- orthorhombic NaTaO3 (Pnma), carriers: electrons: HSE06 with spin-orbit coupling where it matters, over all directions average electron effective mass 0.54 m0
- ordered Sr0.5Ca0.5Cd2 (P6/mmm): r²SCAN volume per atom 28 Å3/atom
- In5Se8 (P-42m): r²SCAN+rVV10 ΔEf -0.6 eV/atom
- Sc3In2Te6 (C2/m): Meep, on r²SCAN+rVV10 wire-grid polarizer extinction ratio at 193 nm 11.9 dB, transmittance of the wire-grid polariser at a wavelength of 193 nm 25 %